Simulation summary

Task: estimate the HSE06 result for SrNbP2O8 [C2/m, #12].
Answer: computed energy band gap 0.00 eV

Q: What does HSE06 give for Zr3Pd4Bi4 [I-42m, #121]?
A: The computed energy band gap is 0.61 eV.